[r²SCAN+rVV10] AlGaAs₂ (100) (P-4m2) [zincblende (110)]/Na₃AgO₂ (110) (Ibam) interface, coincidence cell 2: interfacial work of separation = 1.61 J m⁻², shortest film–substrate distance = 1.70 Å, interface dipole potential = 2.63 eV
[r²SCAN+rVV10] HfO₂ (210) (Pca2₁)/GdTaO₄ (001) (P2/c) interface: interfacial work of separation = 1.87 J m⁻², shortest film–substrate distance = 2.11 Å, interface dipole potential = 0.389 eV